{"formula": "α-Al₂O₃", "sg": "R3̄c, #167", "case": "complex formed by a Cl-on-O substitution and the O vacancy (ClO–VO), charge 0, spin 1/2, about C1 symmetry, nucleus: Al with 5 O at 1.86 to 2.05 Å, 2.43 Å from the atom with the most spin", "xc": "DD-PBE0 on HSE06 geometries", "²⁷Al quadrupolar coupling constant [MHz]": -13.1, "local spin population from Voronoi analysis [electrons]": 0.194}
{"formula": "AlN", "case": "C-on-Al substitution (CAl), charge -2, spin 1/2, about Cs symmetry, nucleus: Al with 4 N at 1.88 to 1.95 Å, 3.15 Å from the atom with the most spin, mean of 2 alike", "xc": "r2SCAN on HSE06 geometries", "remark": "this charge is never the stable one", "²⁷Al quadrupolar coupling constant [MHz]": -3.56, "local spin population from Voronoi analysis [electrons]": 0.013}
{"formula": "m-HfO₂", "case": "Al-on-Hf substitution (AlHf), charge 0, spin 1/2, about C1 symmetry, nucleus: Al with 6 O at 1.85 to 2.10 Å, part of the defect, 2.1 Å from the atom with the most spin", "xc": "r2SCAN on HSE06 geometries", "remark": "a lower, rearranged state exists", "²⁷Al quadrupolar coupling constant [MHz]": 5.63, "local spin population from Voronoi analysis [electrons]": -0.008}
{"formula": "beta-Ga2O3", "sg": "C2/m", "case": "Al on Ga's site next to a vacancy of Ga, charge -1, spin 1, on the Ga site with 4 O at a mean 1.84 Å and the Ga site with 4 O at a mean 1.84 Å, about C2h symmetry, nucleus: Al with 6 O at 1.91 to 1.98 Å, part of the defect, 3.73 Å from the atom with the most spin", "xc": "DD-PBE0 on HSE06 geometries", "²⁷Al quadrupolar coupling constant [MHz]": 5.97, "local spin population from Voronoi analysis [electrons]": 0.000}
{"formula": "4H-SiC", "case": "complex formed by an Al-on-Si substitution and O in an interstitial position (Al_Si–Oᵢ), 4H polytype, charge 0, spin 1/2, on the quasi-cubic site of Si, about Cs symmetry, nucleus: Al with 1 O at 1.86 Å and 4 C at 1.93 to 2.36 Å, part of the defect, 2.36 Å from the atom with the most spin", "xc": "r2SCAN on HSE06 geometries", "²⁷Al quadrupolar coupling constant [MHz]": 19.9, "local spin population from Voronoi analysis [electrons]": 0.013}
{"formula": "α-quartz SiO₂", "sg": "P3₂21, #154", "case": "Al-on-Si substitution (AlSi), charge 0, spin 1/2, about C1 symmetry, nucleus: Al with 4 O at 1.69 to 1.83 Å, part of the defect, 1.83 Å from the atom with the most spin", "xc": "PBEsol on HSE06 geometries", "remark": "HSE06, which gave the structure, may spread the hole too far", "²⁷Al quadrupolar coupling constant [MHz]": 12.2, "local spin population from Voronoi analysis [electrons]": -0.009}
{"formula": "InGaZnO₄", "sg": "P2/m, #10", "case": "complex formed by an Al-on-Ga substitution and the Zn vacancy (AlGa–VZn), Ga and Zn ordered in rows, charge -1, spin 1/2, about C1 symmetry, nucleus: Al with 5 O at 1.81 to 1.99 Å, part of the defect, 3.98 Å from the atom with the most spin", "xc": "HSE", "remark": "this charge is never the stable one", "²⁷Al quadrupolar coupling constant [MHz]": 2.08, "EFG asymmetry parameter η": 0.88, "local spin population from Voronoi analysis [electrons]": 0.000}
{"formula": "Si", "case": "complex formed by substitutional Al and substitutional Ga (AlSi–GaSi), charge -1, spin 1/2, about C3v symmetry, nucleus: Al with 3 Si at 2.41 Å and 1 Ga at 2.60 Å, part of the defect, 2.6 Å from the atom with the most spin", "xc": "PBEsol on HSE06 geometries", "²⁷Al quadrupolar coupling constant [MHz]": 9.82, "local spin population from Voronoi analysis [electrons]": 0.201}